Q: What does optB88-vdW//r²SCAN+rVV10 give for the reaction O-[C4H12NSi]* + AlMe2(OiPr) → O-AlMe(OiPr)* + [C4H12NSi]Me (AlMe2(OiPr) = isopropoxodimethylaluminium) at a full inhibitor layer of bis(dimethylamino)dimethylsilane (bound by SiMe2(NMe2)2 + H* → SiC4H12N* + C2H7N; 2.1 per nm²) on amorphous SiO2 film surface with an areal OH density of 4.1/nm² (1.45 nm² cell) (remark: not checked against measurements; one patch of a glass that a learned potential made; the slab has a lower form)?
A: The transition-state energy referenced to the reactants at infinite separation is 0.54 eV, the activation energy from the adsorbed state is 2.00 eV, the ΔE_r for forming the adsorbed products from the non-interacting reactants is -1.59 eV and the overall energy change of reaction from isolated reactants to isolated products is -0.23 eV.

Task: estimate the r²SCAN+rVV10 result for the reaction Hf(NEtMe)4 → C12H31HfN4* + H* (by C-H scission; Hf(NEtMe)4 = tetrakis(ethylmethylamido)hafnium) at a full inhibitor layer of bis(dimethylamino)dimethylsilane (bound by SiMe2(NMe2)2 → SiC4H12N* + C2H6N*; 1.3 per nm²), less one molecule per cell, on W(110) (clean surface) (1.48 nm² cell) (remark: not checked against measurements).
Answer: transition-state energy referenced to the reactants at infinite separation -1.86 eV, activation energy from the adsorbed state 0.42 eV, transition-state energy difference between the inhibited and uninhibited surfaces (inhibited − uninhibited, each at its best site) 1.55 eV and ΔE_r for forming the adsorbed products from the non-interacting reactants -3.11 eV

Q: What does rev-vdW-DF2//r²SCAN+rVV10 give for the etch step *Ga + *OH + HF(g) + H2O(g) → *Ga-F + H2O(g) + H2O(g) (HF turning OH into H2O, with H2O as the proton's relay) on GaN(0001), with OH on three in four of the top Ga atoms and H2O on the rest (1.05 nm² cell) (remark: not checked against measurements; a barrierless path may exist; a lower path may exist; the polar slab has an unscreened field; the surface is metastable, as it has a lower form)?
A: The energy of the TS referenced to the separated reactants is -0.86 eV and the barrier for the reverse step, starting from an intermediate is 0.46 eV.

Q: What does r²SCAN+rVV10 give for the reaction MoCl5 → MoCl4* + Cl* at a full inhibitor layer of acetic acid (bound by AcOH + OH* → C2H3O2* + H2O; 6.7 per nm²), less one molecule per cell, on amorphous HfO2 film surface with an areal OH density of 6.7/nm² (1.19 nm² cell) (remark: not checked against measurements; a higher saddle may lie on the way; an unconfirmed saddle; one patch of a glass that a learned potential made)?
A: The transition-state energy referenced to the reactants at infinite separation is 2.15 eV, the activation energy from the adsorbed state is 3.64 eV and the transition-state energy difference between the inhibited and uninhibited surfaces (inhibited − uninhibited, each at its best site) is 4.73 eV.